Co8FeS8 in Fm-3m / r²SCAN / nearest-neighbour Co–S distance: 2.09 Å / nearest-neighbour Fe–S distance: 2.28 Å
calcium tin fluoride CaSn2F6 in No. 2 / r2SCAN+rVV10 / nearest-neighbour Sn–F distance: 2.06 Å / nearest-neighbour Ca–F distance: 2.29 Å
MnPd2Sn4 in R-3m / r²SCAN / nearest-neighbour Mn–Pd distance: 2.66 Å / nearest-neighbour Pd–Sn distance: 2.71 Å
titanium tungsten boride Ti2WB6 in No. 191 / r²SCAN / NN B–B separation: 1.74 Å / nearest-neighbour Ti–B distance: 2.37 Å / nearest-neighbour W–B distance: 2.38 Å
La2Rh4ZnSb3 in P-4m2 / r²SCAN / nearest-neighbour Rh–Sb distance: 2.57 Å / nearest-neighbour Rh–Zn distance: 2.58 Å / nearest-neighbour La–Sb distance: 3.40 Å
CrIrPt2 intermetallic in No. 99 / r²SCAN / nearest-neighbour Cr–Ir distance: 2.63 Å / nearest-neighbour Cr–Pt distance: 2.68 Å / NN Pt–Pt separation: 2.72 Å
HfCo3Al2 in P4/mmm / r²SCAN / nearest-neighbour Co–Al distance: 2.51 Å / nearest-neighbour Hf–Co distance: 2.66 Å
La2Pt5Cu5 in Pmmm / r²SCAN / NN Cu–Cu separation: 2.48 Å / nearest-neighbour Pt–Cu distance: 2.55 Å / nearest-neighbour La–Cu distance: 3.01 Å
C11H14AuCl4NOS in No. 2 / r2SCAN+rVV10 / nearest-neighbour N–H distance: 1.05 Å / nearest-neighbour H–C distance: 1.08 Å / nearest-neighbour N–C distance: 1.32 Å / NN C–C separation: 1.38 Å / nearest-neighbour C–O distance: 1.45 Å / nearest-neighbour C–S distance: 1.69 Å
Sr2CdCl6 in P21/c / r2SCAN+rVV10 / nearest-neighbour Cd–Cl distance: 2.56 Å / nearest-neighbour Sr–Cl distance: 2.91 Å
TbTmO2(OH)2 in No. 6 / r²SCAN / nearest-neighbour O–H distance: 0.96 Å / nearest-neighbour Tm–O distance: 2.23 Å / nearest-neighbour Tb–O distance: 2.27 Å
Zr3NiIr2In2Al in No. 38 / r²SCAN / nearest-neighbour Ni–Al distance: 2.41 Å / nearest-neighbour Ni–In distance: 2.62 Å / nearest-neighbour Ir–Al distance: 2.71 Å / nearest-neighbour Zr–Ir distance: 2.74 Å